Computed values

[DFT (r2SCAN)] ramsdellite TiO2 [Pnma], (001) surface, ending in O over O and Ti, from the bulk band edges: electron affinity (EA) = 4.9 eV; vs observed: TiO2 (rutile, P42/mnm): electron affinity = 3.9 eV (approximate)